Calculated properties

Task: estimate the PBEsol result for CuInI4 (R-3m, No. 166).
Answer: volume 33 Å³/atom